Relaxed structures from a DFT study of the reaction GeH4(g) → GeH3* + H* (dissociative adsorption; GeH3 goes to the In atom and H to the P atom) at the two atoms of one dimer (bare In and bare P) on clean InP(001)-2×4 with mixed dimers

They can include metastable forms, forms that only their symmetry keeps from distorting, and reference structures, such as a clean host or a free molecule. Many lattices were held, and may come from another functional. Learned potentials proposed many of the starting structures, and made any amorphous part.

A slab (1 Ge, 28 H, 50 In and 50 P atoms), relaxed in r2SCAN+rVV10 with the first 56 atoms held:
129
Lattice="16.6476 0 0 0 16.6476 0 0 0 27.5" pbc="T T F"
H 0.994 0 6
H 3.168 0 6
H 7.33 0 6
H 9.317 0 6
H 11.492 0 6
H 15.654 0 6
H 3.168 4.162 6
H 5.155 4.162 6
H 7.33 4.162 6
H 11.492 4.162 6
H 13.479 4.162 6
H 15.654 4.162 6
H 0.994 8.324 6
H 3.168 8.324 6
H 7.33 8.324 6
H 9.317 8.324 6
H 11.492 8.324 6
H 15.654 8.324 6
H 3.168 12.486 6
H 5.155 12.486 6
H 7.33 12.486 6
H 11.492 12.486 6
H 13.479 12.486 6
H 15.654 12.486 6
P 2.081 0 6.929
P 6.243 0 6.929
P 10.405 0 6.929
P 14.567 0 6.929
P 2.081 4.162 6.929
P 6.243 4.162 6.929
P 10.405 4.162 6.929
P 14.567 4.162 6.929
P 2.081 8.324 6.929
P 6.243 8.324 6.929
P 10.405 8.324 6.929
P 14.567 8.324 6.929
P 2.081 12.486 6.929
P 6.243 12.486 6.929
P 10.405 12.486 6.929
P 14.567 12.486 6.929
In 2.081 2.081 8.4
In 6.243 2.081 8.4
In 10.405 2.081 8.4
In 14.567 2.081 8.4
In 2.081 6.243 8.4
In 6.243 6.243 8.4
In 10.405 6.243 8.4
In 14.567 6.243 8.4
In 2.081 10.405 8.4
In 6.243 10.405 8.4
In 10.405 10.405 8.4
In 14.567 10.405 8.4
In 2.081 14.567 8.4
In 6.243 14.567 8.4
In 10.405 14.567 8.4
In 14.567 14.567 8.4
P 4.173 2.067 9.849
P 12.514 2.066 9.846
P 8.342 6.201 9.835
P 4.172 10.393 9.847
P 12.515 10.392 9.844
P 8.342 14.528 9.834
P 0.023 2.113 9.926
P 8.343 2.148 9.872
P 0.024 6.207 9.945
P 4.173 6.249 9.862
P 12.516 6.256 9.86
P 0.023 10.435 9.925
P 8.343 10.473 9.871
P 0.024 14.532 9.945
P 4.173 14.572 9.862
P 12.516 14.582 9.859
In 8.375 8.317 11.246
In 8.376 16.643 11.248
In 4.227 0.007 11.308
In 12.639 0.012 11.31
In 4.213 4.145 11.329
In 12.511 4.148 11.317
In 4.217 8.334 11.305
In 12.646 8.338 11.306
In 4.212 12.469 11.328
In 12.51 12.474 11.315
In 0.053 0.008 11.422
In 8.411 4.205 11.401
In 0.052 8.332 11.424
In 8.411 12.531 11.398
In 0.098 4.148 11.499
In 0.097 12.471 11.496
P 6.309 8.25 12.712
P 10.496 8.256 12.653
P 6.316 16.573 12.725
P 10.492 16.577 12.667
P 6.314 4.208 12.841
P 6.314 12.528 12.838
P 2.183 0.06 12.935
P 14.564 4.103 12.939
P 10.463 4.207 12.878
P 2.18 8.382 12.937
P 14.565 12.422 12.936
P 10.462 12.529 12.875
P 14.628 0.054 12.991
P 2.21 4.107 13.008
P 14.628 8.375 12.991
P 2.207 12.425 13.005
In 13.559 6.246 13.943
In 3.229 6.27 13.946
In 3.215 14.589 13.945
In 13.575 14.566 13.941
In 3.44 2.052 14.142
In 13.354 2.071 14.136
In 3.442 10.372 14.145
In 13.35 10.389 14.133
In 6.479 2.023 14.18
In 10.317 1.997 14.168
In 6.488 10.34 14.17
In 10.313 10.317 14.162
In 10.734 6.306 14.428
In 10.755 14.614 14.44
In 6.052 6.272 14.454
In 6.033 14.581 14.459
In 8.393 7.435 15.523
In 8.391 15.752 15.482
P 8.401 1.647 15.836
P 8.402 9.987 15.837
H 8.39 4.589 17.427
H 8.442 7.04 17.875
Ge 8.445 5.637 18.526
H 9.725 5.517 19.341
H 7.22 5.565 19.426

A slab (1 Ge, 28 H, 50 In and 50 P atoms), relaxed in r2SCAN+rVV10 with the first 56 atoms held:
129
Lattice="16.6476 0 0 0 16.6476 0 0 0 27.5" pbc="T T F"
H 0.994 0 6
H 3.168 0 6
H 7.33 0 6
H 9.317 0 6
H 11.492 0 6
H 15.654 0 6
H 3.168 4.162 6
H 5.155 4.162 6
H 7.33 4.162 6
H 11.492 4.162 6
H 13.479 4.162 6
H 15.654 4.162 6
H 0.994 8.324 6
H 3.168 8.324 6
H 7.33 8.324 6
H 9.317 8.324 6
H 11.492 8.324 6
H 15.654 8.324 6
H 3.168 12.486 6
H 5.155 12.486 6
H 7.33 12.486 6
H 11.492 12.486 6
H 13.479 12.486 6
H 15.654 12.486 6
P 2.081 0 6.929
P 6.243 0 6.929
P 10.405 0 6.929
P 14.567 0 6.929
P 2.081 4.162 6.929
P 6.243 4.162 6.929
P 10.405 4.162 6.929
P 14.567 4.162 6.929
P 2.081 8.324 6.929
P 6.243 8.324 6.929
P 10.405 8.324 6.929
P 14.567 8.324 6.929
P 2.081 12.486 6.929
P 6.243 12.486 6.929
P 10.405 12.486 6.929
P 14.567 12.486 6.929
In 2.081 2.081 8.4
In 6.243 2.081 8.4
In 10.405 2.081 8.4
In 14.567 2.081 8.4
In 2.081 6.243 8.4
In 6.243 6.243 8.4
In 10.405 6.243 8.4
In 14.567 6.243 8.4
In 2.081 10.405 8.4
In 6.243 10.405 8.4
In 10.405 10.405 8.4
In 14.567 10.405 8.4
In 2.081 14.567 8.4
In 6.243 14.567 8.4
In 10.405 14.567 8.4
In 14.567 14.567 8.4
P 4.173 2.074 9.85
P 12.514 2.07 9.847
P 8.342 6.201 9.833
P 8.342 14.523 9.834
P 0.023 2.121 9.93
P 8.344 2.143 9.868
P 0.024 6.204 9.948
P 4.172 6.248 9.855
P 12.515 6.252 9.853
P 0.023 10.43 9.927
P 4.173 10.389 9.857
P 12.515 10.384 9.856
P 8.344 10.466 9.872
P 0.024 14.537 9.944
P 4.171 14.581 9.858
P 12.517 14.587 9.858
In 8.376 16.64 11.246
In 4.224 0.014 11.308
In 12.641 0.017 11.311
In 4.206 4.155 11.333
In 12.517 4.155 11.321
In 4.225 8.316 11.31
In 8.378 8.314 11.252
In 12.637 8.315 11.314
In 4.216 12.482 11.319
In 12.505 12.483 11.309
In 0.053 0.016 11.422
In 8.412 4.199 11.394
In 0.052 8.326 11.427
In 8.412 12.522 11.392
In 0.096 4.151 11.523
In 0.095 12.472 11.482
P 6.319 8.226 12.715
P 10.488 8.224 12.664
P 6.317 16.581 12.72
P 10.491 16.583 12.663
P 6.315 4.223 12.832
P 6.316 12.552 12.83
P 2.182 0.064 12.936
P 10.462 4.22 12.871
P 2.183 8.318 12.942
P 14.57 12.45 12.934
P 10.458 12.549 12.871
P 14.629 0.058 12.992
P 2.22 4.133 13.018
P 14.553 4.127 12.952
P 14.626 8.314 12.996
P 2.2 12.452 12.999
In 3.334 6.249 14.038
In 13.46 6.222 14.035
In 13.446 10.37 14.047
In 3.225 14.609 13.963
In 13.564 14.588 13.962
In 3.436 2.072 14.127
In 13.357 2.085 14.124
In 6.284 10.343 14.117
In 10.504 10.315 14.109
In 3.344 10.355 14.052
In 6.468 2.039 14.171
In 10.325 2.01 14.162
In 10.741 14.632 14.443
In 6.225 6.278 14.482
In 10.569 6.304 14.472
In 6.044 14.601 14.462
P 8.393 9.727 15.513
In 8.389 15.8 15.492
P 8.399 1.688 15.826
In 8.399 7.085 16.121
H 8.413 10.507 16.696
Ge 8.406 7.21 18.719
H 9.563 8.081 19.23
H 7.125 7.86 19.26
H 8.539 5.854 19.419

A slab (1 Ge, 28 H, 50 In and 50 P atoms), relaxed in r2SCAN+rVV10 with the first 56 atoms held:
129
Lattice="16.6476 0 0 0 16.6476 0 0 0 27.5" pbc="T T F"
H 0.994 0 6
H 3.168 0 6
H 7.33 0 6
H 9.317 0 6
H 11.492 0 6
H 15.654 0 6
H 3.168 4.162 6
H 5.155 4.162 6
H 7.33 4.162 6
H 11.492 4.162 6
H 13.479 4.162 6
H 15.654 4.162 6
H 0.994 8.324 6
H 3.168 8.324 6
H 7.33 8.324 6
H 9.317 8.324 6
H 11.492 8.324 6
H 15.654 8.324 6
H 3.168 12.486 6
H 5.155 12.486 6
H 7.33 12.486 6
H 11.492 12.486 6
H 13.479 12.486 6
H 15.654 12.486 6
P 2.081 0 6.929
P 6.243 0 6.929
P 10.405 0 6.929
P 14.567 0 6.929
P 2.081 4.162 6.929
P 6.243 4.162 6.929
P 10.405 4.162 6.929
P 14.567 4.162 6.929
P 2.081 8.324 6.929
P 6.243 8.324 6.929
P 10.405 8.324 6.929
P 14.567 8.324 6.929
P 2.081 12.486 6.929
P 6.243 12.486 6.929
P 10.405 12.486 6.929
P 14.567 12.486 6.929
In 2.081 2.081 8.4
In 6.243 2.081 8.4
In 10.405 2.081 8.4
In 14.567 2.081 8.4
In 2.081 6.243 8.4
In 6.243 6.243 8.4
In 10.405 6.243 8.4
In 14.567 6.243 8.4
In 2.081 10.405 8.4
In 6.243 10.405 8.4
In 10.405 10.405 8.4
In 14.567 10.405 8.4
In 2.081 14.567 8.4
In 6.243 14.567 8.4
In 10.405 14.567 8.4
In 14.567 14.567 8.4
P 4.173 2.068 9.848
P 12.514 2.066 9.845
P 8.342 6.201 9.836
P 4.173 10.393 9.847
P 12.513 10.39 9.844
P 8.342 14.526 9.836
P 0.023 2.111 9.924
P 8.344 2.151 9.875
P 0.023 6.207 9.944
P 4.173 6.249 9.861
P 12.515 6.252 9.859
P 0.023 10.439 9.924
P 8.344 10.47 9.875
P 0.024 14.531 9.945
P 4.173 14.572 9.862
P 12.515 14.579 9.861
In 8.376 16.643 11.248
In 4.226 0.008 11.306
In 12.639 0.012 11.309
In 4.211 4.146 11.328
In 12.511 4.148 11.319
In 4.222 8.332 11.304
In 8.375 8.315 11.25
In 12.637 8.333 11.304
In 4.212 12.469 11.329
In 12.51 12.471 11.316
In 0.051 0.007 11.42
In 8.411 4.209 11.406
In 0.049 8.334 11.416
In 8.41 12.529 11.4
In 0.092 4.146 11.495
In 0.094 12.472 11.498
P 6.311 8.244 12.722
P 10.493 8.248 12.667
P 6.315 16.571 12.722
P 10.492 16.576 12.666
P 6.309 4.212 12.844
P 6.312 12.532 12.842
P 2.181 0.062 12.932
P 14.562 4.096 12.936
P 10.465 4.211 12.884
P 2.181 8.388 12.924
P 14.563 12.421 12.94
P 10.461 12.531 12.878
P 14.628 0.052 12.99
P 2.207 4.103 12.998
P 14.621 8.378 12.976
P 2.205 12.428 13.006
In 3.212 14.594 13.941
In 13.571 14.566 13.941
In 13.597 6.243 13.972
In 3.188 6.27 13.967
In 3.439 2.055 14.141
In 13.352 2.064 14.139
In 3.438 10.375 14.141
In 13.349 10.386 14.133
In 6.479 2.022 14.172
In 10.312 1.997 14.165
In 6.481 10.343 14.17
In 10.311 10.319 14.162
In 10.752 14.617 14.444
In 6.02 6.265 14.469
In 10.766 6.297 14.45
In 6.028 14.587 14.464
In 8.39 7.434 15.481
In 8.387 15.761 15.482
H 1.198 6.166 15.644
P 8.397 1.656 15.832
H 15.374 6.187 15.76
P 8.398 9.977 15.83
H 16.633 8.341 15.862
Ge 16.645 6.88 16.276
H 0.058 6.715 17.789

A slab (1 Ge, 28 H, 50 In and 50 P atoms), relaxed in r2SCAN+rVV10 with the first 56 atoms held:
129
Lattice="16.6476 0 0 0 16.6476 0 0 0 27.5" pbc="T T F"
H 0.994 0 6
H 3.168 0 6
H 7.33 0 6
H 9.317 0 6
H 11.492 0 6
H 15.654 0 6
H 3.168 4.162 6
H 5.155 4.162 6
H 7.33 4.162 6
H 11.492 4.162 6
H 13.479 4.162 6
H 15.654 4.162 6
H 0.994 8.324 6
H 3.168 8.324 6
H 7.33 8.324 6
H 9.317 8.324 6
H 11.492 8.324 6
H 15.654 8.324 6
H 3.168 12.486 6
H 5.155 12.486 6
H 7.33 12.486 6
H 11.492 12.486 6
H 13.479 12.486 6
H 15.654 12.486 6
P 2.081 0 6.929
P 6.243 0 6.929
P 10.405 0 6.929
P 14.567 0 6.929
P 2.081 4.162 6.929
P 6.243 4.162 6.929
P 10.405 4.162 6.929
P 14.567 4.162 6.929
P 2.081 8.324 6.929
P 6.243 8.324 6.929
P 10.405 8.324 6.929
P 14.567 8.324 6.929
P 2.081 12.486 6.929
P 6.243 12.486 6.929
P 10.405 12.486 6.929
P 14.567 12.486 6.929
In 2.081 2.081 8.4
In 6.243 2.081 8.4
In 10.405 2.081 8.4
In 14.567 2.081 8.4
In 2.081 6.243 8.4
In 6.243 6.243 8.4
In 10.405 6.243 8.4
In 14.567 6.243 8.4
In 2.081 10.405 8.4
In 6.243 10.405 8.4
In 10.405 10.405 8.4
In 14.567 10.405 8.4
In 2.081 14.567 8.4
In 6.243 14.567 8.4
In 10.405 14.567 8.4
In 14.567 14.567 8.4
P 4.173 2.069 9.849
P 12.514 2.069 9.847
P 8.342 6.201 9.834
P 4.172 10.395 9.847
P 12.515 10.39 9.845
P 8.342 14.524 9.835
P 0.023 2.113 9.927
P 8.344 2.145 9.871
P 0.023 6.207 9.946
P 4.172 6.251 9.861
P 12.515 6.255 9.86
P 0.022 10.433 9.927
P 8.343 10.472 9.872
P 0.023 14.529 9.946
P 4.173 14.573 9.862
P 12.515 14.578 9.861
In 8.374 8.316 11.245
In 8.376 16.639 11.246
In 4.228 0.007 11.306
In 12.638 0.011 11.307
In 4.211 4.149 11.328
In 12.509 4.151 11.32
In 4.216 8.336 11.304
In 12.642 8.335 11.308
In 4.213 12.47 11.33
In 12.506 12.471 11.319
In 0.051 0.007 11.42
In 8.411 4.203 11.396
In 0.049 8.329 11.426
In 8.409 12.529 11.401
In 0.089 4.148 11.5
In 0.091 12.467 11.499
P 6.308 8.25 12.711
P 10.493 8.253 12.657
P 6.318 16.571 12.723
P 10.49 16.573 12.663
P 6.315 4.209 12.837
P 6.313 12.532 12.844
P 2.182 0.062 12.931
P 14.559 4.102 12.947
P 10.457 4.206 12.879
P 2.18 8.385 12.937
P 14.56 12.42 12.942
P 10.458 12.528 12.881
P 14.626 0.05 12.99
P 2.206 4.111 13.006
P 14.623 8.369 12.995
P 2.206 12.427 13.005
In 3.211 14.593 13.94
In 13.568 14.566 13.944
In 13.555 6.243 13.959
In 3.227 6.273 13.95
In 3.439 2.058 14.133
In 13.346 2.062 14.131
In 3.444 10.375 14.145
In 13.345 10.383 14.135
In 6.474 2.023 14.173
In 10.315 1.992 14.163
In 6.486 10.34 14.17
In 10.31 10.314 14.166
In 6.052 6.269 14.448
In 10.724 6.301 14.431
In 10.748 14.616 14.443
In 6.026 14.587 14.465
In 8.384 7.435 15.529
In 8.385 15.764 15.485
P 8.397 1.659 15.832
P 8.398 9.984 15.843
H 8.353 4.505 17.417
H 8.381 6.948 17.905
Ge 8.494 5.537 18.524
H 9.857 5.447 19.195
H 7.379 5.408 19.552

A slab (1 Ge, 28 H, 50 In and 50 P atoms), relaxed in r2SCAN+rVV10 with the first 56 atoms held:
129
Lattice="16.6476 0 0 0 16.6476 0 0 0 27.5" pbc="T T F"
H 0.994 0 6
H 3.168 0 6
H 7.33 0 6
H 9.317 0 6
H 11.492 0 6
H 15.654 0 6
H 3.168 4.162 6
H 5.155 4.162 6
H 7.33 4.162 6
H 11.492 4.162 6
H 13.479 4.162 6
H 15.654 4.162 6
H 0.994 8.324 6
H 3.168 8.324 6
H 7.33 8.324 6
H 9.317 8.324 6
H 11.492 8.324 6
H 15.654 8.324 6
H 3.168 12.486 6
H 5.155 12.486 6
H 7.33 12.486 6
H 11.492 12.486 6
H 13.479 12.486 6
H 15.654 12.486 6
P 2.081 0 6.929
P 6.243 0 6.929
P 10.405 0 6.929
P 14.567 0 6.929
P 2.081 4.162 6.929
P 6.243 4.162 6.929
P 10.405 4.162 6.929
P 14.567 4.162 6.929
P 2.081 8.324 6.929
P 6.243 8.324 6.929
P 10.405 8.324 6.929
P 14.567 8.324 6.929
P 2.081 12.486 6.929
P 6.243 12.486 6.929
P 10.405 12.486 6.929
P 14.567 12.486 6.929
In 2.081 2.081 8.4
In 6.243 2.081 8.4
In 10.405 2.081 8.4
In 14.567 2.081 8.4
In 2.081 6.243 8.4
In 6.243 6.243 8.4
In 10.405 6.243 8.4
In 14.567 6.243 8.4
In 2.081 10.405 8.4
In 6.243 10.405 8.4
In 10.405 10.405 8.4
In 14.567 10.405 8.4
In 2.081 14.567 8.4
In 6.243 14.567 8.4
In 10.405 14.567 8.4
In 14.567 14.567 8.4
P 4.173 2.068 9.849
P 12.515 2.066 9.846
P 8.342 6.2 9.834
P 4.172 10.393 9.846
P 12.515 10.392 9.844
P 8.342 14.526 9.836
P 0.023 2.113 9.926
P 8.344 2.147 9.872
P 0.024 6.207 9.946
P 4.172 6.249 9.861
P 12.516 6.255 9.861
P 0.023 10.434 9.926
P 8.343 10.472 9.872
P 0.024 14.53 9.946
P 4.173 14.572 9.862
P 12.515 14.579 9.862
In 8.375 8.317 11.245
In 8.377 16.641 11.248
In 4.226 0.007 11.306
In 12.639 0.011 11.31
In 4.212 4.147 11.329
In 12.511 4.148 11.318
In 4.217 8.334 11.304
In 12.644 8.337 11.305
In 4.212 12.468 11.33
In 12.509 12.472 11.319
In 0.051 0.008 11.42
In 8.411 4.204 11.398
In 0.052 8.33 11.423
In 8.411 12.53 11.4
In 0.094 4.147 11.5
In 0.094 12.469 11.497
P 6.309 8.25 12.711
P 10.496 8.255 12.654
P 6.317 16.572 12.722
P 10.492 16.577 12.667
P 6.314 4.207 12.839
P 6.314 12.529 12.841
P 2.182 0.061 12.933
P 14.562 4.102 12.944
P 10.461 4.207 12.877
P 2.181 8.383 12.937
P 14.563 12.42 12.941
P 10.461 12.529 12.88
P 14.628 0.052 12.991
P 2.208 4.109 13.008
P 14.627 8.374 12.991
P 2.206 12.425 13.006
In 13.56 6.246 13.947
In 3.227 6.272 13.949
In 3.212 14.591 13.941
In 13.574 14.566 13.943
In 3.439 2.054 14.139
In 13.352 2.066 14.137
In 3.445 10.373 14.146
In 13.348 10.385 14.137
In 6.475 2.022 14.176
In 10.316 1.998 14.166
In 6.49 10.339 14.169
In 10.31 10.314 14.163
In 6.051 6.27 14.448
In 10.734 6.303 14.428
In 10.755 14.617 14.443
In 6.028 14.584 14.46
In 8.389 7.429 15.521
In 8.388 15.755 15.479
P 8.398 1.65 15.833
P 8.401 9.979 15.84
H 8.55 4.49 17.312
H 8.545 6.914 17.897
Ge 8.845 5.489 18.418
H 10.311 5.453 18.821
H 7.947 5.259 19.627
